Computed values

(100)-oriented cubic RhAsSe surface in P213; r2SCAN meta-GGA; E_surf 1.09 J m⁻²